Calculated properties

Task: estimate the MACE-MPA-0 (machine-learned potential) result for ordered Ta0.25Nb0.75As0.5P0.5 (space group #8).
Answer: lowest Γ-point phonon frequency excluding acoustic modes (imaginary reported as negative) 108.6 cm⁻¹

Task: estimate the GFN1-xTB (tight binding) result for ordered In0.5Ga0.5P0.5As0.5 (space group #160) (+1.2% biaxial strain parallel to (0001)).
Answer: strain energy E_s 2.454 meV atom⁻¹ and average in-plane normal stress (+ tensile, − compressive) 1.320 GPa

Q: What does DFT-PBE give for Tl2LiInCl6 (space group #164) (external pressure of 4 GPa)?
A: The (V − V_0)/V_0 is -18.25 %.

Q: What does GFN1-xTB (tight binding) give for B4SbP3 (space group #215)?
A: The calculated E_g (direct) is 1.570 eV.